Relaxed structures from a DFT study of a free-standing 0.73 nm diameter [100] nanowire of Ni (Fm-3m); 14 atoms per repeat

They can include metastable forms, forms that only their symmetry keeps from distorting, and reference structures, such as a clean host or a free molecule. Many lattices were held, and may come from another functional.

A wire (14 Ni atoms, net moment 10.3 μB), relaxed in PBEsol:
14
Lattice="3.4617 0 0 0 17.8 0 0 -8.9 15.4153" pbc="T F F"
Ni 0 3.461 5.109
Ni 0 5.875 5.107
Ni 1.731 4.719 6.166
Ni 1.731 2.325 6.286
Ni 1.731 7.051 6.281
Ni 0 3.514 7.439
Ni 0 5.992 7.439
Ni 0 1.216 7.458
Ni 1.731 4.718 8.644
Ni 1.731 2.323 8.671
Ni 1.731 7.049 8.696
Ni 0 3.486 9.835
Ni 0 5.871 9.832
Ni 1.731 4.7 10.942
